Task: estimate the LAK result for LiCaAs (#129).
Answer: reciprocal of the direction-averaged inverse hole effective mass 0.387 m0

Task: estimate the r2SCAN+D3(BJ)-ATM result for a free-standing 2D crystal of ZrPt₄S₅Se₅ (#8) (layer count 2).
Answer: reciprocal of the direction-averaged inverse hole effective mass 1.052 m0

Task: estimate the PBEsol+D3(BJ) result for BaBi₂O₄ (#166).
Answer: reciprocal of the direction-averaged inverse hole effective mass 1.314 m0

Q: What does DFT-r2SCAN give for Na₂CdSiSe₄ (#121)?
A: The reciprocal of the direction-averaged inverse hole effective mass is 0.926 m0.

Task: estimate the DFT-HSE06 result for Ga₃AlP₂Sb₂ (#6).
Answer: reciprocal of the direction-averaged inverse hole effective mass 0.180 m0

Q: What does r2SCAN+D3(BJ) give for W₂Se₃Te (#10)?
A: The reciprocal of the direction-averaged inverse hole effective mass is 0.949 m0.

Task: estimate the DFT-PBEsol result for ScSbTe₃ (#62).
Answer: reciprocal of the direction-averaged inverse hole effective mass 0.448 m0, G_Hill 14.18 GPa, isotropic Young's modulus in the Voigt–Reuss–Hill (VRH) scheme 37.02 GPa, VRH Poisson's ratio 0.305 and longitudinal acoustic velocity (polycrystalline average) 2.934 km s⁻¹

Q: What does LAK give for GeTiO₄ (#47)?
A: The reciprocal of the direction-averaged inverse hole effective mass is 1.690 m0.

Task: estimate the DFT-r2SCAN result for Ga₂Se₅ (#87) (remark: doubtful).
Answer: reciprocal of the direction-averaged inverse hole effective mass 0.654 m0

Q: What does DFT-PBEsol give for MgZn₂HgSTe₃ (#6) (remark: doubtful: the gap is so narrow that the bands may be inverted)?
A: The reciprocal of the direction-averaged inverse hole effective mass is 0.152 m0.

Task: estimate the DFT-r2SCAN result for ThZrTiO₆ (#8).
Answer: reciprocal of the direction-averaged inverse hole effective mass 1.588 m0, highest zone-center phonon frequency of the computed cell 744.0 cm-1 and mixing energy relative to ThTi₂O₆ and ThZr₂O₆ in the C2/m structure 12.95 meV atom⁻¹

Task: estimate the DFT-r2SCAN result for BeZn4S5 (I-4m2).
Answer: reciprocal of the direction-averaged inverse hole effective mass 0.445 m0

Q: What does DFT (LDA) give for Ba3Sc4O9 (R-3m)?
A: The reciprocal of the direction-averaged inverse hole effective mass is 1.171 m0.

Q: What does mTASK give for a free-standing 2D crystal of In₂Ga₂SSe₃ (#6) (layer number N = 1)?
A: The reciprocal of the direction-averaged inverse hole effective mass is 3.941 m0.

Task: estimate the DFT-r2SCAN result for CsRbAg₂S₆ (#5).
Answer: reciprocal of the direction-averaged inverse hole effective mass 2.080 m0 and mixing energy relative to CsAgS₃ and RbAgS₃ in the C2/c structure 2.849 meV atom⁻¹

Q: What does r2SCAN+D3(BJ) give for InAl₄GaSe₅S (#8)?
A: The reciprocal of the direction-averaged inverse hole effective mass is 0.467 m0 and the mixing energy relative to InGa₅Se₅S and InAl₅Se₅S in the Cm structure is -10.95 meV atom⁻¹.

Task: estimate the BEEF-vdW result for Cs4RuO4 (C2/m) (remark: doubtful).
Answer: reciprocal of the direction-averaged inverse hole effective mass 3.971 m0

Q: What does LMBJ give for Ca2Li8AsP3 (Pm)?
A: The reciprocal of the direction-averaged inverse hole effective mass is 0.493 m0.

Q: What does N12 give for rhombohedral BaTiO3 (R3m) (remark: doubtful)?
A: The reciprocal of the direction-averaged inverse hole effective mass is 1.642 m0.

Q: What does DFT-PBEsol give for YAgS₂ (#113)?
A: The reciprocal of the direction-averaged inverse hole effective mass is 0.622 m0, the G_Hill is 33.25 GPa, the isotropic Young's modulus in the Voigt–Reuss–Hill (VRH) scheme is 86.31 GPa, the C11 is 113.3 GPa, the C12 is 58.17 GPa and the C13 is 51.51 GPa.

As measured, SnSe (orthorhombic, distorted NaCl, Pnma) has a hole mass of 0.15 m_e.
Q: What does DFT-r2SCAN give for stannous selenide (#11)?
A: The reciprocal of the direction-averaged inverse hole effective mass is 0.130 m0.

Q: What does rVV10 give for a sheet of MoSSe (R3m) (1 layer) (remark: doubtful)?
A: The reciprocal of the direction-averaged inverse hole effective mass is 5.025 m0.

Q: What does DFT (LDA) give for LaAlTaNbO8 (P2) (remark: doubtful)?
A: The reciprocal of the direction-averaged inverse hole effective mass is 1.285 m0.

Task: estimate the DFT-r2SCAN result for CrAsSe (#198).
Answer: reciprocal of the direction-averaged inverse hole effective mass 0.385 m0, G_Hill 60.86 GPa, isotropic Young's modulus in the Voigt–Reuss–Hill (VRH) scheme 148.8 GPa, C11 188.0 GPa, C12 39.85 GPa and C44 53.36 GPa